Simulation summary

ordered BaMg₀.₇₅Cd₀.₂₅ (No. 229) by DFT (r2SCAN) => N(E) within ~0.4 eV of EF 0.911 states/eV per atom, Hill shear modulus 11.24 GPa, Young's modulus (Voigt–Reuss–Hill average) 27.80 GPa, highest phonon frequency at q = 0 for the cell used in the calculation 157.1 cm-1, mixing energy relative to BaMg and BaCd in the Pmma structure 6.033 meV per atom, Poisson's ratio (Voigt–Reuss–Hill average) 0.236
Ga₄CuRh₃Sr₂ (No. 115), neutral Ga on the Rh site (Ga_Rh) (5-fold site), supercell size: 30 atoms, reference: pure elements by DFT (r2SCAN) => formation energy 0.76 eV